DFT results

- Ga2SeS [P-6m2]: ensemble Monte Carlo (on r2SCAN's valleys corrected by HSE06) electron drift velocity under an applied field of 20 kV/cm 0.126 10⁷ cm/s
- rhombohedral N$_{6}$NpTh$_{3}$ [No. 148]: DFT-r2SCAN (remark: the magnetic order is undecided) total magnetic moment per atom 0.00 μ_B/atom
- hexagonal Ge$_{6}$LuMn$_{6}$ (0001) surface [No. 191]: DFT-r2SCAN surface energy γ 1.60 J/m2
- tetragonal Al$_{2}$SiTe [No. 122]: AMSET without the carriers' screening of phonons (r2SCAN's bands fitted to HSE06's, with spin-orbit coupling) fraction of electron scattering due to polar phonons in the pure crystal at 900 K 86 %, n-type power factor anisotropy at 900 K (AMSET, best-axis peak over worst-axis value at the same doping) 2.1, (S²σ)_max along the best-performing axis (n-type, T = 900 K, AMSET) 47.4 μW/(cm K²), n-type electrical conductivity from AMSET at a carrier density of 10¹⁹ cm⁻³ and T = 900 K 59 S/cm, AMSET carrier mobility at an n-type doping level of 10¹⁹ cm⁻³ and T = 900 K 37 cm² V⁻¹ s⁻¹
- monoclinic BaSSe$_{2}$ [No. 4], temperature: 300, bands: hse06, carriers: holes, doping: 19: r2SCAN's bands fitted to HSE06's (with spin-orbit coupling) bandgap of the input band structure (HSE06 with SOC) 2.04 eV
- monoclinic Al$_{2}$Cu$_{4}$Mg$_{3}$ [No. 12]: DFT-r2SCAN total magnetic moment per atom 0.00 μ_B/atom
- rhombohedral F$_{6}$IrNi [No. 148]: r2SCAN with the gap of HSE06, with independent particles 248 nm k value of the film 0.20, film n at 248 nm 1.87
- cubic Mg$_{3}$NSb [No. 221]: DFT-HSE06 lattice contribution to the thermal conductivity at room temperature, maximum over all directions (Boltzmann transport, HSE06) 8.85 W m-1 K-1
- orthorhombic Ca$_{2}$Cd$_{5}$ [No. 72]: r2SCAN, with independent particles 193 nm k value of the film 1.50, film n at 193 nm 0.53
- Tb2SnSe4 [P2/m]: DFT-HSE06 (remark: 4f moments left out) total magnetic moment per atom 0.00 μ_B/atom
- tetragonal Mn$_{2}$Pd$_{9}$Sc [No. 123]: DFT-r2SCAN formation energy -0.53 eV per atom
- monoclinic AsC$_{2}$Th$_{2}$ [No. 15]: DFT-r2SCAN formation energy -0.92 eV per atom
- monoclinic O$_{4}$PdSe [No. 15]: DFT-r2SCAN average volume per atom 15.4 Å^3/atom
- tetragonal NbSbSc [No. 139]: DFT-r2SCAN average volume per atom 21.2 Å^3/atom
- wurtzite-derived Mg$_{2}$N$_{3}$Sb: DFT-HSE06 formation energy -0.39 eV per atom
- ZnS [R3m], (11-20) surface: DFT-r2SCAN surface energy γ 0.51 J/m2
- ScFeGe [P-62m]: Meep, on r2SCAN wire-grid polarizer extinction ratio at 248 nm 31.7 dB, TM transmittance of the wire-grid polarizer at 248 nm 45 %
- trigonal In$_{3}$Pt$_{2}$ [No. 164]: r2SCAN+rVV10 plasma frequency along the a axis 5.96 eV, b-axis plasma frequency 5.96 eV, plasma frequency along the c axis 4.21 eV, free-carrier plasma frequency along the direction where it is highest 5.96 eV
- CuHgMn2O6 [C2/m]: r2SCAN+U (remark: without scattering by spins) lattice thermal conductivity along the a axis at room temperature from the Boltzmann transport equation with r2SCAN+U 16.84 W m-1 K-1, κ$_{lat}$,b (300 K, BTE, r²SCAN+U) 43.15 W m-1 K-1, κ$_{ph}$ ∥ c (300 K, BTE, r2SCAN with Hubbard U) 9.23 W m-1 K-1, maximum directional κ$_{L}$ at room temperature from the r2SCAN+U phonon Boltzmann transport equation 43.15 W m-1 K-1, average κ$_{L}$ at room temperature without isotope scattering (r2SCAN+U, phonon BTE) 24.87 W m-1 K-1
- YPtBr [P-3m1]: DFT-r2SCAN ρ 7.37 g/cm³, formation energy with respect to competing phases 75 meV per atom, E$_{coh}$ 5.30 eV per atom
- Sc2O [I41/amd]: DFT-PBEsol formation energy -2.09 eV per atom
- tetragonal BaCu$_{4}$FeLa$_{4}$O$_{13}$ [No. 83]: r2SCAN+U ρ 6.91 g/cm³, formation energy with respect to competing phases -3 meV per atom, density of states at the Fermi energy 0.26 per eV per atom
- BaPr₂PdO₅ [P4/mbm, tetragonal]: DFT-HSE06 (remark: 4f levels left out) theoretical min. direct gap 4.18 eV, theoretical SOC-corrected band gap 4.08 eV
- tetragonal MnO$_{10}$Pa$_{4}$ [No. 87]: r2SCAN+U (remark: without scattering by electrons or spins; metallic, and in good metals electrons carry most of the heat; the lattice part leaves out scattering by electrons, so may be too high) lattice thermal conductivity along the a axis at room temperature from the Boltzmann transport equation with r2SCAN+U 4.88 W m-1 K-1, κ$_{lat}$,b (300 K, BTE, r²SCAN+U) 4.88 W m-1 K-1, κ$_{ph}$ ∥ c (300 K, BTE, r2SCAN with Hubbard U) 5.46 W m-1 K-1, maximum directional κ$_{L}$ at room temperature from the r2SCAN+U phonon Boltzmann transport equation 5.46 W m-1 K-1, average κ$_{L}$ at room temperature without isotope scattering (r2SCAN+U, phonon BTE) 5.08 W m-1 K-1